DFT results

Task: estimate the HSE06 hybrid DFT result for AcTaO4 [C2/c].
Answer: theoretical energy band gap 5.90 eV

Q: What does r2SCAN meta-GGA give for W2ReOsB2 [Fmm2]?
A: The D<sub>calc</sub> is 17.99 g/cm^3, the energy relative to competing phases is 105 meV atom⁻¹, the cohesive energy (E<sub>coh</sub>) is 7.51 eV atom⁻¹ and the density of states at the Fermi level is 0.40 per eV per atom.

Task: estimate the r2SCAN+rVV10 result for B7O9F3 [P1] (no spin).
Answer: atomic volume 11.6 A^3/atom

Task: estimate the r2SCAN meta-GGA result for EuLu<sub>2</sub>Pt<sub>2</sub> [Cmmm].
Answer: largest atom-resolved magnetic moment 6.85 μB, saturation magnetization 0.00 T, magnitude of the spin polarisation of the Fermi-level density of states 0.0 % and energy by which FM order is favored over the best competing order -31 meV per magnetic atom

Task: estimate the r2SCAN meta-GGA result for ZnAl2GeN4 [Cmc21].
Answer: atomic volume 10.8 A^3/atom

Task: estimate the the free ion's multiplets result for EuYO3 [P3m1].
Answer: μ<sub>eff</sub> (free f ion, 300 K) 3.1 μB

Q: What does r2SCAN meta-GGA give for ZnMoN<sub>2</sub> [P6<sub>3</sub>/mmc]?
A: The D<sub>calc</sub> is 8.05 g/cm^3 and the cohesive energy (E<sub>coh</sub>) is 4.59 eV atom⁻¹.

Q: What does r2SCAN meta-GGA give for TbNi2Sb2 [I4/mmm]?
A: The D<sub>calc</sub> is 8.89 g/cm^3, the energy relative to competing phases is 148 meV atom⁻¹ and the density of states at the Fermi level is 0.34 per eV per atom.